| Formula | System | Theory | Remark | Result |
|---|---|---|---|---|
| rutile TiO2 with 1.7 substitutions per nm² (2 Br for one O) on its originally clean (110) facet | reaction O(surface) + 2 HBr(g) → 2 Br(surface) + H2O(g), periodic surface cell, 1.15 nm² in area | RPA@PBEsol//r2SCAN+rVV10 | not checked against measurements; a rebuilt layer, which a real surface needn't reach; sensitive to the slab's thickness | average reaction energy from zero to this coverage -1.12 eV |
| amorphous In-Ga-Zn oxide (In:Ga:Zn = 3:2:1) | In atom (bonded to 5 O; 3.48 Å from the defect) at an O vacancy holding one H (charge -1; as H on metal; the missing O was bonded to 2 In, 1 Ga and 1 Zn; nearest metals Ga at 2.1 Å, In at 2.1 Å, Zn at 2.4 Å, In at 2.5 Å and In at 3.6 Å) | r2SCAN | not checked against measurements; a learned potential made the glass; metals trap two of the electrons, and in HSE06 such forms are almost never as stable as charge +1; includes a lasting rearrangement of the glass; without the cell's charged background, about 0.2 eV higher per unit of positive charge; with the core hole its sign may differ | initial-state indium 1s core-electron binding energy minus its mean value in the film without defects -0.13 eV; initial-state chemical shift of the In 1s XPS binding energy from the same atom's defect-free value -0.23 eV |
| single Ni adatom on a 1-ML pseudomorphic Ni film on Ru(0001) | - | r2SCAN+rVV10 | not checked against measurements; it's partly embedded in the top layer; the added element's arrangement is assumed | Ed (hopping, easiest direction) 0.312 eV; Ea for exchange with a surface atom 0.313 eV |
| (001) surface of antipolar orthorhombic (Pbca) Hf0.5Zr0.5O2 | long axis a, with water at a chemical potential of -1.0 eV from a free molecule's energy at 0 K, lowest termination found | r2SCAN+rVV10 | this method missed its lab check | surface energy 1.15 J/m² |
| single gallium adatom on suspended monolayer InSe without defects | relaxed adsorption geometry | r2SCAN+rVV10 | the spin state depends on the k-mesh | Ga magnetic moment (Hirshfeld) 0.03 μB; net spin moment 1 μB |
| amorphous Al2O3 with 7.2 OH/nm² | hexafluoroacetylacetone (enol) adsorbed, 1.11 nm² of surface per supercell | transition-state theory on optB88-vdW//r2SCAN+rVV10 | not checked against measurements; one patch of a glass that a learned potential made; the slab has a lower form | Arrhenius E_des for intact molecular desorption at 250 °C 1.35 eV; log10(k_des/s⁻¹) for molecular desorption at 150 °C 2.9; log10(k_des/s⁻¹) for molecular desorption at 250 °C 6.0; log10(k_des/s⁻¹) for molecular desorption at 350 °C 8.1; log10(k_des/s⁻¹) for molecular desorption at 450 °C 9.6 |
| amorphous Ga-Zn-O with Ga:Zn = 1:2 | O atom (bonded to 1 Ga and 2 Zn; 2.89 Å from the defect) at an O vacancy (charge +2; the missing O was bonded to 1 Ga and 2 Zn; nearest metals Zn at 2.5 Å, Zn at 2.5 Å, Ga at 2.9 Å, Ga at 3.1 Å and Ga at 3.4 Å) | HSE06 on r2SCAN geometries | such values missed their lab check; a learned potential made the glass; includes a lasting rearrangement of the glass; the sign means little, as η is near 1 | ¹⁷O quadrupole coupling constant (C_Q) -3.28 MHz |
| α-Ga2O3 | Nb_Ga | HSE06 | - | zero-phonon line for hole capture in charge state +1 3.76 eV; relaxation energy E_rel (hole capture, initial charge +1) 1.12 eV; average phonon energy ⟨ħω⟩ for hole trapping at a defect of charge +1 78 meV; lower-bound Huang-Rhys factor for capture of a hole by the defect with charge +1 14.5; classical hole capture barrier (q = +1) 1.55 eV; peak emission energy Eem for hole capture at charge +1 (if radiative) 2.64 eV |